{"formula": "Mo2Ga3", "sg": "P4/m", "xc": "PBE", "density of states within about 0.2 eV of the Fermi level [states/eV per atom]": 0.622}
{"formula": "YPd3", "sg": "Pm-3m", "case": "lattice fixed to that of YAl3", "xc": "r²SCAN", "density of states within about 0.2 eV of the Fermi level [states/eV per atom]": 0.379, "mean Fermi velocity [10⁵ m/s]": 5.597, "shear modulus (Hill average) [GPa]": 40.55, "Young's modulus (Hill average) [GPa]": 104.1, "elastic constant C11 [GPa]": 125.1, "elastic constant C12 [GPa]": 58.03}